DFT results

The (001) surface plane of rock-salt UAs (film thickness 14.2 Å) was studied in DFT (PBEsol), where its γ$_{surf}$ equals 1.13 J/m^2.
Within BEEF-vdW, As substituting for Ge (5-fold site) in Y2CoNi4Ge3 (space group P-4m2) (1 in 9) (remark: doubtful) is found to have a total spin moment per cell of 6.417 μ_B.
A neutral C interstitial in HfMn4Ga (space group F-43m) (24-atom cell) was studied in r²SCAN+rVV10 (remark: doubtful), where its electronic DOS in a window of about ±0.4 eV centered on the Fermi energy equals 0.904 states/eV per atom, its degree of spin polarisation around E$_F$ equals -0.73 %, its total spin moment per cell equals 24.52 μ_B and its highest spin moment of any atom equals 2.843 μ_B.
A neutral V-on-P antisite (9-fold site) in HfV6P4 (space group P-6m2) (33-atom cell) was studied in r2SCAN meta-GGA, where its average outward displacement of the defect's nearest neighbors equals 0.064 Å and its largest host-atom relaxation distance equals 0.111 Å.
CrB-type TaB was studied in r²SCAN+D3(BJ), where its electronic DOS in a window of about ±0.4 eV centered on the Fermi energy equals 0.196 states/eV per atom.
The (100) surface plane of Ta$_4$Mo$_3$ (space group C2/m) (film thickness 5.1 Å) was studied in vdW-DF3-opt1, where its computed band-gap energy equals 0.00 eV.
Within DFT (PBEsol), the (100) surface plane of SrMg$_2$Ag$_4$ (space group I4/mmm) (film thickness 7.2 Å) is found to have an electron work function of 4.00 eV.
The (0001) surface plane of Pd$_2$SnSe$_3$ (space group P$\bar{3}$m1) (film thickness 10.0 Å) was studied in HISS (remark: doubtful: it includes the strain energy of another functional's geometry), where its γ$_{surf}$ equals 0.34 J/m^2.